Simulation summary

According to DFT (r2SCAN), Zn2SnO4 (P4122) with Hf on 6.25% of the Zn sites (1.5×10²¹ cm⁻³) (periodic array of neutral dopants, site beside 6 O, at the undoped r2SCAN lattice, site symmetry 2) (remark: not checked against measurements; another form is close in energy, and other methods may prefer it) has a mean Hf nearest-neighbour bond length of 2.080 Å, a minimum nearest-neighbour distance of Hf of 2.011 Å, a longest bond distance from Hf to its first coordination shell of 2.159 Å, a Hf off-center displacement of 0.05 Å, a mean bond distance between the atom to be replaced and its first neighbours in the perfect host crystal of 2.123 Å and an average relative lattice constant change expected on relaxing the supercell of 0.873 %. According to r2SCAN+rVV10, bare Co(0001) following hydrogen adsorption, 14.3 × 10¹⁴ cm⁻² H added (A = 0.63 nm² per surface cell) (remark: from a provisional projection) has an initial mean ICOHP of intact Co–Co backbonds, surface Co later bonded to 2 added H of -1.26 eV and an average back-bond ICOHP to Co after surface modification (unbroken bonds, surface Co with 2 added H) of -1.11 eV. At the DFT (r2SCAN) level, a Sn dopant on a P site (Sn(P)) in GaP (total spin moment of 2 μB in the +1 charge state and 1 μB in the 0 charge state) (remark: the spin is unsure; such energies were too low in their lab check) shows a vertical PL energy, conduction band electron captured by the defect at q = +1 of 1.60 eV and an E_abs for hole photoemission to the valence band from q = +1 (vertical) of 0.25 eV. According to hybrid DFT (HSE06), a Hf dopant on an Al site complexed with a La dopant on an Al site (Hf(Al)–La(Al)) in alpha-Al₂O₃ (space group R3̄c, no. 167) (global-minimum configuration found for each charge state) (remark: not checked against measurements) has a lowest eigenvalue of the elastic dipole tensor in charge state +1, with the Fermi level at the VBM (positive for lattice expansion) of 38.2 eV, an intermediate principal component of the defect elastic dipole in charge state +1, Fermi energy at the valence-band maximum, positive for a defect that expands the host of 49.8 eV and an elastic dipole tensor, max. principal value (q = +1, EF at VBM, > 0 for expansion) of 49.8 eV. According to r2SCAN ΔSCF, a Ga atom (neighbours O at 1.88, 1.89 and 1.98 Å; H at 1.55 Å; nearest metal Ga at 3.02 Å; 1.55 Å from the defect) at interstitial H (charge -1; as H on metal; nearest metals Ga at 1.6 Å, Ga at 3.3 Å, Ga at 3.4 Å, Ga at 3.5 Å and Ga at 3.5 Å) in a-Ga-Zn-O (cation ratio Ga:Zn = 2:1) (remark: not checked against measurements; a learned potential made the glass; usually not the lowest form at this charge; without the cell's charged background, about 0.2 eV higher per unit of positive charge) has a gallium 2p core-level binding energy minus its mean value in the film without defects of 0.10 eV. According to rev-vdW-DF2, the CH₂CF₂/Ir(100) adsorption system (remark: this method missed its lab check on binding energies) has a harmonic Gibbs free energy of adsorption at 10 Pa and 200 °C of -0.37 eV, a harmonic Gibbs free energy of adsorption at 10 Pa and 300 °C of -0.11 eV and a harmonic Gibbs free energy of adsorption at 10 Pa and 400 °C of 0.15 eV. At the PW6B95-D3(BJ)//ωB97X-D3(BJ) level, the pre-reactive complex for the protonolysis reaction SiBr₂(NH₂)₂ + NH₃ → SiBr(NH₂)₃ + HBr in the gas phase (multiplicity = 1) (remark: not checked against measurements) shows a H − H(separated reactants) at 298 K of -23.6 kJ/mol. According to DFT (PBEsol), the band of the Hf-Cl stretch of Cl bonded to Hf (mixed with the motion of the slab's own bonds; 3 modes per cell) at the reacting site after the step Al-O-H* + HfCl4 → Al-O-HfCl3* + HCl (earlier: AlMe3 monomer binds at O-H and loses Me as CH4, then H2O replaces the grafted group's Me with OH, releasing CH4 (twice)) on hydroxylated (101) face of α-cristobalite SiO₂ with 4.9 OH nm⁻² present as single silanols (A_cell = 1.6 nm²) (remark: not checked against measurements; the product may have lower forms; less sure, as it couples to atoms that were held; rough, from few k-points) has an in-plane infrared intensity Ix + Iy per cell of 160 km/mol. According to hybrid DFT (HSE06), an Al dopant on a Si site complexed with Si on the C site (Al(Si)–Si(C)) in 4H-SiC (on the quasi-cubic site of C and the quasi-cubic site of Si, net spin 1 μB at charge 0 and 0 μB at charge -1) (remark: the pair isn't bound at some charges; such values missed their lab check) has an energy released on relaxing charge state 0 from the equilibrium geometry of charge state -1 to its own of 0.41 eV, a dimensionless Huang–Rhys coupling constant S for the defect relaxing in charge state 0 from its charge -1 geometry of 7.2, an effective mode energy in charge state 0, one-dimensional 0/-1 configuration coordinate of 49 meV, an energy released on relaxing charge state -1 from the equilibrium geometry of charge state 0 to its own of 0.44 eV, a dimensionless Huang–Rhys coupling constant S for the defect relaxing in charge state -1 from its charge 0 geometry of 7.1 and an effective mode energy in charge state -1, one-dimensional 0/-1 configuration coordinate of 55 meV. At the rev-vdW-DF2 level, SiHCl3 adsorbed on Si-terminated C54-TiSi2(111) precovered with 8.8 CH3 per nm² (1.36 nm² cell) (remark: this method missed its lab check on clean surfaces; the surface itself rearranges; a pose with a barely broken bond is lower; an adsorbed state may be short-lived; may include a further rebuilding of the surface) shows a ΔE_ads relative to the clean surface (positive = weaker adsorption) of 0.00 eV. At the DFT (r2SCAN) level, a Li dopant on a Ga site complexed with a Mg dopant on a Ga site (Li(Ga)–Mg(Ga)) in GaN (charge -1, C1 but nearly Cs symmetry, local vibrational mode: the 2nd highest of 5, in a phonon gap) (remark: its lab check passed, but had no case like this; a nearby empty level may soften the modes too much) shows a harmonic isotope shift for ⁷Li → ⁶Li substitution at the defect Li site of 10.0 cm-1. According to HSE06 on r2SCAN geometries, an O atom (bonded to 3 Ga; 2.69 Å from the defect) at interstitial H (charge -1; as H on metal; nearest metals Ga at 1.5 Å, Ga at 2.5 Å, Ga at 2.8 Å, Ga at 3.2 Å and Ga at 3.4 Å) in amorphous Ga₂O₃ (remark: such values missed their lab check; a learned potential made the glass; usually not the lowest form at this charge) has a nuclear quadrupole coupling constant C_Q of ¹⁷O of 5.51 MHz. At the DFT (PBEsol) level, the band of the scissor of CH2 bonded to C and three Mo (one mode per cell) at the reacting site before the step Et* + H* → C2H6 (earlier: C2H6 dissociates at a bond to H) on bare Mo(110) (1.1 nm² cell) (remark: not checked against measurements) shows an IIR per cell (E ⊥ surface) of 2.1 km/mol. According to r2SCAN ΔSCF on r2SCAN+rVV10 geometries, a surface Ru atom (bonded to 9 Ru, and to C and W of the adsorbate; level with the adsorbate-free surface's top heavy atom; one of 2 alike) beside the adsorbed product of the step W(CO)6 → W(CO)5* + CO* on clean Ru(0001) (θ = 0.99 nm⁻²) (remark: its lab check passed, but had no case like this; the product may have lower forms) has a Ru 3d5/2 binding energy (referenced to the Fermi level, calibrated to one measured line) of 279.71 eV, a XPS chemical shift of Ru 3d5/2 from the substrate component of -0.29 eV, a Ru 3d5/2 BE shift from the substrate line (initial-state part only) of -0.25 eV and a screening component of the substrate-referenced ruthenium 3d5/2 binding-energy shift of -0.04 eV. At the r2SCAN+rVV10 level, pyrrole adsorbed on bare monoclinic HfO2(-111) (adsorbed without dissociation, 0.76/nm²) shows an adsorption energy E_ads (negative = exothermic) of -1.34 eV. According to B3LYP-D4/C-PCM, the second transition state in the aqueous oxidation of the Zn-Te bond of Zn(OH)(H2O)2-TeH (a cluster model of ZnTe) by H2O2 (3 further explicit waters, etchant at 1 mol/L, multistep oxidation; at this point: Te-O forms, Zn-Te breaks, O-O breaks and H transfer) has a Zn–Te(leaving group) distance of 2.746 Å and a magnitude of the imaginary vibrational frequency of 477 cm-1. At the DFT (r2SCAN) level, an In atom (bonded to 5 O; 3.51 Å from the defect) at an O vacancy holding one H (charge -1; as H on metal; the missing O was bonded to 3 In and 1 Ga; nearest metals In at 1.8 Å, Ga at 1.9 Å, In at 2.4 Å, In at 2.8 Å and In at 3.4 Å) in amorphous multicomponent oxide with In, Ga and Zn cations in a mole ratio of 10:1:1 (remark: not checked against measurements; a learned potential made the glass; it may ionize in a larger cell; metals trap two of the electrons, and in HSE06 such forms are almost never as stable as charge +1; without the cell's charged background, about 0.2 eV higher per unit of positive charge; with the core hole its sign may differ) shows an initial-state ΔBE(In 1s) vs. the In mean in the defect-free film of -0.14 eV and an initial-state In 1s core-level binding energy shift relative to the same atom in the defect-free structure of -0.07 eV. At the optB86b-vdW on r2SCAN geometries level, migration of the Ru vacancy in RuSi (space group Pm3̄m, no. 221) (self-diffusion, element-rich limits from the pure elements or the onset of spontaneous vacancy formation, other compounds neglected) (remark: the same calculation in r2SCAN missed its lab check; sensitive to the numerical settings; diffusion in real samples may be far faster) shows a Ru-rich activation energy for diffusion via equilibrium vacancies of 5.06 eV and a Si-rich activation energy for diffusion via equilibrium vacancies of 4.46 eV. According to r2SCAN on r2SCAN+rVV10 geometries, a Zn atom (bonded to 2 C, and to 4 W of the surface) of intact adsorbed ZnEt2 on clean W(110) (θ = 0.88 nm⁻²) (remark: at best metastable, as a reacted form is lower) has a Bader charge on Zn in the ground state of 0.38 e, a Bader charge on Zn in the core-hole state, including the charge of the hole of 0.65 e and a Bader electrons gained by the adsorbate upon core-hole creation (overestimates the charge transfer) of 0.80. At the RPBE//rev-vdW-DF2 level, the reaction SiH3CH3* → CH3* + SiH3* on Si-terminated NiSi2(111) precovered with 5.2 CH3 per nm² (lateral cell area: 1.15 nm²) shows a reverse activation barrier from the separately adsorbed products of 2.15 eV and an Ea,app (from the gas-phase reactant) of 2.58 eV. At the DFT (r2SCAN) level, an O atom (bonded to 2 In and 1 Ga; 2.67 Å from the defect) at an O vacancy holding two H (charge 0; as two H on metals; the missing O was bonded to 1 In and 2 Ga; nearest metals In at 1.9 Å, Ga at 2.0 Å, Ga at 2.5 Å, Ga at 3.2 Å and Ga at 3.6 Å) in amorphous In-Ga-Zn oxide (In:Ga:Zn = 2:3:1) (remark: such values missed their lab check; a learned potential made the glass; includes a lasting rearrangement of the glass) shows a nuclear quadrupole coupling constant C_Q of ¹⁷O of 4.50 MHz and an EFG tensor asymmetry of 0.78. At the RPBE level, a Ge dangling bond (O_3≡Ge•) near the nitrided GeO₂/Ge(001) interface (5.1 Å into the amorphous GeO2 from interface 1, total charge 0, reaction: Ge• + HCl → Ge-Cl + H) (remark: one path at one site in one model; the released atom ends up bonded, not free; not checked against measurements) shows an energy barrier from the initial state to the transition state of 0.99 eV, an activation energy of the reverse reaction of 1.10 eV and an energy difference between final and initial states, E_f − Ei of -0.11 eV. At the HSE06 on r2SCAN geometries level, a Zn atom (bonded to 3 O; 3.60 Å from the defect) at an O vacancy with one H 3.0 Å away (charge -1; as H on metal; the missing O was bonded to 2 In and 1 Zn; the metals nearest to the vacant site are In at 1.4 Å, In at 2.4 Å, Zn at 2.6 Å, Ga at 3.1 Å and In at 3.7 Å) in amorphous InGaZnO₄ with a low mass density of 4.75 g cm⁻³ (remark: such values missed their lab check; a learned potential made the glass; metals trap two of the electrons, and in HSE06 such forms are almost never as stable as charge +1) shows a QCC C_Q for Zn-67 of 48.0 MHz. According to LAK with a full core hole on r2SCAN geometries, an O atom (neighbours Zn at 1.95 Å (which has 4 O), Zn at 1.97 Å (4 O), In at 2.14 Å (5 O), In at 2.28 Å (4 O); 3.15 Å from the defect) at an O vacancy (charge 0; the missing O was bonded to 3 In and 1 Zn; nearest metals In at 2.0 Å, Zn at 2.4 Å, In at 2.5 Å, In at 2.5 Å and In at 3.0 Å) in amorphous multicomponent oxide with In, Ga and Zn cations in a mole ratio of 1:3:6 (broadening = 1 eV, energy calibrated to expt. ZnO peak) (remark: such values missed their lab check; a learned potential made the glass; it may ionize in a larger cell) has an oxygen K-edge XAS onset (0.25 Mb cross-section threshold) of 531.01 eV, a center of gravity of the O K-edge absorption from 528 to 548 eV of 538.11 eV, an O K-edge NEXAFS peak position (1st of 3) of 533.6 eV, an O K-edge absorption peak energy (2nd of 3 peaks) of 537.2 eV and an O K-edge XANES peak position (peak 3 of 3) of 546.4 eV.